First-principles data

According to r2SCAN+rVV10, HgAg₂GeTe₄ (space group #121) has an avg. Bader vol. (Ag) of 25.0 Å3, an avg. Bader vol. (Hg) of 30.0 Å3, an avg. Bader vol. (Ge) of 21.1 Å3 and an avg. Bader vol. (Te) of 38.0 Å3.
According to r2SCAN + SOC, Al₃Te₃I (space group #62) has an Eg (r2SCAN+SOC) of 2.16 eV.
At the r2SCAN+rVV10 level, AlTl₃Cl₆ (space group #36) shows an Al-site Vzz of 0.61 ×10²¹ V/m², an aluminum electric field gradient (EFG) asymmetry parameter of 0.86, a magnitude of e²qQ/h at the Al site of 2.16 MHz and a position of the highest-frequency peak in the aluminum NQR spectrum of 0.586 MHz.
At the r2SCAN level, Ag₂Ca (space group #63) shows an ε1 at 633 nm of -13 and an imaginary part of the dielectric constant at a wavelength of 633 nm of 7.7.